Calculated properties

Q: What does PBEsol+D3(BJ) give for the (10-11) surface of Al3 Cu2 (P-3m1) (8.8-Å-thick slab)?
A: The density of states within about 0.2 eV of the Fermi level is 0.381 states/eV per atom.

Task: estimate the r2SCAN+D3(BJ) result for substitutional Sb on the Ge site (Sb_Ge) in C1 Ge1 S4 (I-4) (1 of 5 replaced) (remark: doubtful: it includes the strain energy of another functional's geometry).
Answer: substitution energy 1.61 eV

Task: estimate the WC result for the (001) surface of Al1 N3 Sc2 (Immm) (18.3-Å-thick slab).
Answer: calculated band gap 0.60 eV

Q: What does MACE-MPA-0 (machine-learned potential) give for the (001) surface of Al4GeO8 (C2/m) (22.8 Å film)?
A: The surface energy is 1.27 J/m².